Formula & Space group & Functional & Remark & E_mix (ref. In2O3 and Ga2O3, both R-3c) [meV per atom] \\
\hline
InGaO3 & No. 161 & BLYP & doubtful: it includes the strain energy of another functional's geometry & 27.62 \\
ordered In1.5Ga0.5O3 & No. 146 & PBEsol+D3(BJ) & - & 17.78 \\